{"compound": "ordered Cs2Rb0.5K0.5As", "space_group": "P-6m2", "method": "r²SCAN+rVV10", "mean Bader charge (Cs) [e]": 0.61, "mean Bader charge (Rb) [e]": 0.67, "mean Bader charge (K) [e]": 0.70, "mean Bader charge (As) [e]": -1.91}
{"compound": "Ca1 Np1 O6 Ti1", "space_group": "P-31c", "method": "r²SCAN+U", "mean Bader charge (Ca) [e]": 1.67, "mean Bader charge (Np) [e]": 2.82, "mean Bader charge (Ti) [e]": 2.36, "mean Bader charge (O) [e]": -1.14}
{"compound": "BaPdSn6", "space_group": "P4/mmm", "method": "r2SCAN", "mean Bader charge (Ba) [e]": 1.30, "mean Bader charge (Pd) [e]": -0.68, "mean Bader charge (Sn) [e]": -0.10}
{"compound": "Ga2 Mn1 Pt3", "space_group": "C2/m", "method": "r2SCAN", "mean Bader charge (Mn) [e]": 0.98, "mean Bader charge (Pt) [e]": -0.84, "mean Bader charge (Ga) [e]": 0.77}
{"compound": "Au1 In2 Rh1", "space_group": "P4/mmm", "method": "r2SCAN", "mean Bader charge (Rh) [e]": -0.71, "mean Bader charge (Au) [e]": -0.72, "mean Bader charge (In) [e]": 0.71}
{"compound": "Co1 Mg1 Sc1 Y1", "space_group": "P4mm", "method": "r2SCAN", "mean Bader charge (Y) [e]": 1.22, "mean Bader charge (Sc) [e]": 1.26, "mean Bader charge (Mg) [e]": -0.20, "mean Bader charge (Co) [e]": -2.28}
{"compound": "La1 Rh5 Si2", "space_group": "Immm", "method": "r2SCAN", "mean Bader charge (La) [e]": 1.61, "mean Bader charge (Rh) [e]": -0.72, "mean Bader charge (Si) [e]": 0.99}
{"compound": "Fe1 Pt14 Ti1", "space_group": "P4/mmm", "method": "r2SCAN", "mean Bader charge (Ti) [e]": 1.70, "mean Bader charge (Fe) [e]": 1.06, "mean Bader charge (Pt) [e]": -0.20}
{"compound": "C19H16O", "space_group": "Cc", "method": "r²SCAN+rVV10", "mean Bader charge (C) [e]": 0.01, "mean Bader charge (H) [e]": 0.06, "mean Bader charge (O) [e]": -1.22}
{"compound": "CuBr-IV", "space_group": "P4/nmm", "method": "r²SCAN+rVV10", "mean Bader charge (Cu) [e]": 0.48, "mean Bader charge (Br) [e]": -0.48}
{"compound": "Eu2 F7 Rb1", "space_group": "Cmmm", "method": "r2SCAN", "mean Bader charge (Rb) [e]": 0.93, "mean Bader charge (Eu) [e]": 2.32, "mean Bader charge (F) [e]": -0.80}
{"compound": "O8 P2 Tl1 U1", "space_group": "P-3m1", "method": "r²SCAN+U", "mean Bader charge (Tl) [e]": 0.89, "mean Bader charge (U) [e]": 3.05, "mean Bader charge (P) [e]": 3.87, "mean Bader charge (O) [e]": -1.46}
{"compound": "Mo1 Na3 O6 Sc2", "space_group": "C2/m", "method": "r²SCAN+U", "mean Bader charge (Na) [e]": 0.86, "mean Bader charge (Sc) [e]": 2.05, "mean Bader charge (Mo) [e]": 1.85, "mean Bader charge (O) [e]": -1.42}
{"compound": "perovskite KMgF3", "space_group": "Pm-3m", "method": "r2SCAN", "mean Bader charge (K) [e]": 0.89, "mean Bader charge (Mg) [e]": 1.79, "mean Bader charge (F) [e]": -0.89}
{"compound": "Au1 In2 Pd2", "space_group": "P4/mbm", "method": "r2SCAN", "mean Bader charge (Pd) [e]": -0.55, "mean Bader charge (Au) [e]": -0.41, "mean Bader charge (In) [e]": 0.75}
{"compound": "Al1 Cl4 Sb1 Se1", "space_group": "I-4", "method": "r²SCAN+rVV10", "mean Bader charge (Al) [e]": 2.46, "mean Bader charge (Sb) [e]": 1.25, "mean Bader charge (Se) [e]": -0.54, "mean Bader charge (Cl) [e]": -0.79}